Calculations on MnIrO$_{4}$ [P2/m] (biaxial ε$_{∥}$ = -2%, (100) plane) with DFT-LDA yield a density of states within about 0.2 eV of the Fermi energy of 0.533 states/eV per atom, an electron spin polarization in an energy window around E$_{F}$ of 39.04 % and a maximum local spin moment of 2.599 μB.

Calculations on MoIr$_{3}$ [P6$_{3}$/mmc] (biaxial ε$_{∥}$ = -0.5%, (0001) plane) with EV93 (remark: doubtful: the average over energy may be far from the value at the Fermi level itself, and can even change the other way) yield a density of states within about 0.2 eV of the Fermi energy of 0.601 states/eV per atom.

With WC, we obtain for Y$_{2}$FeAu [P4/mmm] (biaxial ε$_{∥}$ = +1.5%, (001) plane) a density of states within about 0.2 eV of the Fermi energy of 1.108 states/eV per atom, a ⟨v$_{F}$⟩ of 3.186 10⁵ m/s, an electron spin polarization in an energy window around E$_{F}$ of -40.62 %, a maximum local spin moment of 1.743 μB, an atomic orbital magnetic moment (most magnetic element) of 0.077 μB and a ⟨σ$_{∥}$⟩ (tension positive) of 1.516 GPa.

Calculations on Pd3Au2Ga2 [C2/m] with DFT (r2SCAN) yield a density of states within about 0.2 eV of the Fermi energy of 0.359 states/eV per atom.

With r2SCAN+rVV10, we obtain for TaO [P4/nmm] a density of states within about 0.2 eV of the Fermi energy of 0.623 states/eV per atom and a ⟨v$_{F}$⟩ of 3.864 10⁵ m/s.

Calculations on CrMn2AlB4 [Pmmm] with PBEsol+SOC yield a density of states within about 0.2 eV of the Fermi energy of 0.671 states/eV per atom.

Calculations on ZrWCoSi$_{2}$ [I$\bar{4}$m2] (biaxial ε$_{∥}$ = +3%, (001) plane) with DFT-LDA yield a density of states within about 0.2 eV of the Fermi energy of 1.051 states/eV per atom, an electron spin polarization in an energy window around E$_{F}$ of -26.13 % and a maximum local spin moment of 0.478 μB.

With AM05, we obtain for MnPdP [P$\bar{6}$2m] (120-degree spin ordering) a density of states within about 0.2 eV of the Fermi energy of 0.601 states/eV per atom, a maximum local spin moment of 2.999 μB and an E − E(FM start) of 12.70 meV per Mn atom.

Calculations on Cr3Si-type Mo$_{3}$Pt with mBEEF yield a density of states within about 0.2 eV of the Fermi energy of 1.004 states/eV per atom.

Calculations on MgLaIrGe$_{2}$ [I$\bar{4}$m2] (+3.6% [001] uniaxial strain) with BLYP yield a density of states within about 0.2 eV of the Fermi energy of 0.538 states/eV per atom, an energy difference ΔE with respect to the unstrained lattice of 7.780 meV per atom and a uniaxial stress σ (positive in tension) of 3.053 GPa.

Calculations on Zr$_{3}$Ge [Pm$\bar{3}$n] with optB88-vdW yield a density of states within about 0.2 eV of the Fermi energy of 1.358 states/eV per atom.

Calculations on Ni2CuSn [Fm-3m] (+0.75% uniaxial strain along [001]) with DFT (r2SCAN) yield a density of states within about 0.2 eV of the Fermi energy of 0.519 states/eV per atom, a ⟨v$_{F}$⟩ of 6.472 10⁵ m/s, an energy difference ΔE with respect to the unstrained lattice of 0.039 meV per atom and a uniaxial stress σ (positive in tension) of 0.081 GPa.

Calculations on Ba$_{2}$CdAuZn$_{4}$ [Pm] with rMS-RPBEl yield a density of states within about 0.2 eV of the Fermi energy of 0.632 states/eV per atom.

Calculations on KPtH$_{3}$ [P6$_{3}$/mmc] with DFT (PBEsol) (remark: doubtful) yield a density of states within about 0.2 eV of the Fermi energy of 0.084 states/eV per atom.

Calculations on AgIn6Sn [P4/mmm] with DFT (PBEsol) yield a density of states within about 0.2 eV of the Fermi energy of 0.420 states/eV per atom.

With SG4, we obtain for Hf$_{3}$Ti$_{3}$CoSb$_{2}$ [P$\bar{6}$2m] a density of states within about 0.2 eV of the Fermi energy of 0.743 states/eV per atom, a G$_{Hill}$ of 70.78 GPa, a Young's modulus (Voigt–Reuss–Hill average) of 180.5 GPa, a C$_{11}$ of 234.2 GPa, a C$_{12}$ of 104.6 GPa and a C$_{13}$ of 84.59 GPa.